Simulation summary

Crystal & Case & Theory & Remark & Result \\
\hline
amorphous HfO2 between TiN(001) electrodes & Hf atom (bonded to 7 O at 2.05 to 2.81 Å and 1 N at 2.82 Å; bonded to the added O; 2.8 Å into the amorphous HfO2 from the electrode's outer plane) at interstitial O (1.7 Å into the amorphous HfO2 from the electrode's outer plane) in a stack & LAK ΔSCF on r2SCAN geometries & atoms' shifts narrowly missed their lab check; one small model of the interface; the stack has a lower, rebuilt form; includes a wider rearrangement of the stack; atoms move off their sites; without the defect, a final state screened by an electron from the metal, up to 1 eV under the poorly screened one; a final state screened by an electron from the metal, up to 1 eV under the poorly screened one; the frozen core made Hf's shifts 21% too large in test molecules & change in the same atom's Hf 4f binding energy on introducing the defect 1.04 eV \\
a-HfO$_2$/a-Al$_2$O$_3$ stack & Hf atom (bonded to 4 O at 1.94 to 2.11 Å; 2.0 Å from the defect's centre; 0.7 Å into the amorphous HfO2 from the interface) at an O vacancy (charge 0; 1.0 Å into the amorphous Al2O3 from the interface) in a stack & PBEsol ΔSCF on HSE06 geometries & atoms' shifts narrowly missed their lab check; one small model of the interface; the frozen core made Hf's shifts 21% too large in test molecules & change in the same atom's Hf 4f binding energy on introducing the defect -0.47 eV; Hf 4f binding-energy shift excluding final-state screening, vs. the same atom with no defect -0.16 eV; screening part of the defect-induced Hf 4f core-level shift (same atom, with vs. without the defect) -0.31 eV \\